formula; space group; case; functional; remark; result
BeMg2ZnS4; C2; -; DFT (PBEsol); doubtful: it relaxed to a cell whose proportions differ from the given one's by over 8%; alloy formation enthalpy from the I-42m parent compounds BeZn3S4 and BeMg3S4 1.343 meV/atom
intermetallic Zr5Ga3; -; (101)-oriented film, approx. thickness 7 Å, Si instead of the outermost Ga; DFT (PBEsol); -; WF 3.66 eV